First-principles data

r2SCAN run on TiSnO4 (space group I4_1md) finished: ordinary refractive index = 2.264, refractive index for light polarized along the c axis = 2.416